Computed values

Q: What does r2SCAN meta-GGA give for rhombohedral CrTi2HfN4 [R3m] (P = 4 GPa)?
A: The DOS within ~0.2 eV of EF is 0.299 states/eV per atom, the spin polarisation near the Fermi level is -15.96 % and the maximum spin magnetic moment on a single atom is 2.574 μB.

Task: estimate the DFT (PBEsol) result for tetragonal Tl2CuCl2Br2 [I4/mmm] ((110) biaxial strain, ε = -1%).
Answer: DOS within ~0.2 eV of EF 0.469 states/eV per atom, strain energy per atom 1.129 meV per atom and average in-plane stress (tensile positive) -0.624 GPa

Task: estimate the r2SCAN meta-GGA result for tetragonal BaCu2As2 [P4/nmm] (lattice parameters set to BaCu2Sb2 values) (remark: doubtful).
Answer: DOS within ~0.2 eV of EF 0.414 states/eV per atom

Q: What does TASK give for In2AlAs2Sb [P-3m1]?
A: The DOS within ~0.2 eV of EF is 0.366 states/eV per atom.

Q: What does DFT (PBEsol) give for rhombohedral Mg2NiGaO6 [R3] ((0001) biaxial strain, ε = +0.5%)?
A: The DOS within ~0.2 eV of EF is 0.581 states/eV per atom, the spin polarisation near the Fermi level is -67.80 %, the maximum spin magnetic moment on a single atom is 0.229 μB, the strain energy per atom is 0.344 meV per atom and the average in-plane stress (tensile positive) is 1.551 GPa.

Q: What does DFT-LDA give for monoclinic VSnS3Se [Pm] (lattice parameters set to TaSnS3Se values)?
A: The DOS within ~0.2 eV of EF is 0.477 states/eV per atom, the spin polarisation near the Fermi level is 52.03 % and the maximum spin magnetic moment on a single atom is 0.737 μB.

Task: estimate the BEEF-vdW result for MgCdCu2Te4 [I-4m2].
Answer: DOS within ~0.2 eV of EF 0.589 states/eV per atom

Q: What does DFT (PBEsol) give for monoclinic Ti4Mo3 [Cm] ((010) biaxial strain, ε = -2%)?
A: The DOS within ~0.2 eV of EF is 1.174 states/eV per atom, the strain energy per atom is 11.37 meV per atom and the average in-plane stress (tensile positive) is -5.946 GPa.

Task: estimate the rev-vdW-DF2 result for monoclinic PtNb2Se6 [C2/m] (+1.6% (010) biaxial strain, out-of-plane dimension fixed).
Answer: DOS within ~0.2 eV of EF 0.212 states/eV per atom, strain energy per atom 3.302 meV per atom and average in-plane stress (tensile positive) 1.586 GPa

Q: What does DFT-LDA give for tetragonal CrPt4Ni3 [I4/mmm]?
A: The DOS within ~0.2 eV of EF is 1.507 states/eV per atom, the spin polarisation near the Fermi level is 5.91 %, the G_VRH is 117.3 GPa, the Hill-averaged Young's modulus is 308.1 GPa, the elastic tensor component C11 is 398.6 GPa and the elastic tensor component C12 is 238.7 GPa.

Q: What does HSE06 hybrid DFT give for SnMoS4 [Cm]?
A: The DOS within ~0.2 eV of EF is 0.191 states/eV per atom.

Q: What does r2SCAN meta-GGA give for MgScRhPt [F-43m]?
A: The DOS within ~0.2 eV of EF is 0.451 states/eV per atom, the mean Fermi velocity ⟨vF⟩ is 4.173 10⁵ m/s, the G_VRH is 42.35 GPa, the Hill-averaged Young's modulus is 115.6 GPa, the elastic tensor component C11 is 168.5 GPa and the elastic tensor component C12 is 130.6 GPa.